First-principles data

r2SCAN+U run on Cd2Pt3O8 [C2/m] finished: atomic volume = 13 Å^3/atom